Simulation summary

When monoclinic HfWTeS3 (space group Cm) is calculated with BEEF-vdW, the computed bandgap is 0.00 eV.
We ran r²SCAN on Fe substituting for Ru (site 1 of 2) in Ru2PtCoAl4 (space group P4/mmm) (1 in 8) and found that its energy of substitution is 0.60 eV.